Calculated properties

HSE06 (partly with r2SCAN force constants) + T-matrix and Boltzmann transport predicts that Bi on Si's site in 3C-SiC in F-43m (charge +1, no free-carrier scattering, 1e20 defects/cm³, 300 K, relaxation-time approximation) (remark: the same calculation in r2SCAN missed its lab check on dopants that give free carriers; the defect's scattering is probably a little low; from a small supercell, whose images affect the defect strongly) has a phonon frequency (below which 50% of the heat is carried) of 7.0 THz and a phonon mean free path (below which 50% of the heat is carried) of 73 nm.
HSE06 (partly with r2SCAN force constants) + T-matrix and Boltzmann transport gives H_i in GaN (charge +1, no free-carrier scattering, 1e20 defects/cm³, 300 K, relaxation-time approximation) (remark: the same calculation in r2SCAN missed its lab check on dopants that give free carriers; the defect's scattering is probably a little low; rough, as an atom is too loosely held to be harmonic) a phonon frequency (below which 50% of the heat is carried) of 2.7 THz and a phonon mean free path (below which 50% of the heat is carried) of 280 nm.